Computed values

Q: What does r2SCAN molecular dynamics give for one impact of a neutral 25 eV Ar atom on H-terminated Si(111) with 5.2 H per nm² replaced by F (normal incidence, impact parameters 1.28 Å to F (1.6 Å above the surface) and 1.25 Å to Si (0.1 Å below), slab at 0 K, depth measured from the topmost host atom, positive inward) (remark: one trajectory, not a mean)?
A: The depth z of the projectile 1.2 fs into the simulation is -4.52 Å, the depth z of the projectile 7.1 fs into the simulation is -3.88 Å, the depth z of the projectile 13 fs into the simulation is -3.23 Å, the depth z of the projectile 19 fs into the simulation is -2.61 Å, the depth z of the projectile 21.5 fs into the simulation is -2.37 Å and the depth z of the projectile 25.5 fs into the simulation is -2.02 Å.

Q: What does r2SCAN molecular dynamics give for one impact of a neutral 35 eV Ar atom on (2×1)-reconstructed Si₀.₅Ge₀.₅(100) surface with every dimer atom capped by a single Cl (0° incidence, aimed 0.1 Å from the midpoint of the widest opening between the uppermost atoms, line of flight 1.85 Å from a Ge atom lying 1.2 Å beneath the top and 0.23 Å from another Ge atom lying 2.5 Å beneath the top, T_slab = 0 K, at the force maximum on the projectile) (remark: the slab is thin for this impact; one trajectory, not a mean)?
A: The projectile depth d below the host's uppermost atom (d < 0 above it) is 1.22 Å.